Simulation summary

Crystal & Space group & Case & Functional & Zero-frequency IPA refractive index n(0) including spin–orbit interaction & Long-wavelength birefringence in the independent-particle approximation with spin-orbit coupling \\
\hline
ZnKSb & P6̄m2 & gap: HSE06, wavelength: 589, thickness: 500 & PBE with spin-orbit coupling, by independent particles and with the shift to HSE06's gap, at long wavelengths & 3.09 & 1.211 \\